Simulation summary

## Ag7In3 (space group P3m1, trigonal), ε_[0001] = -0.8%, uniaxial
PET-MAD-S 1.6 (machine-learned potential) results
volume: 20 Å³ per atom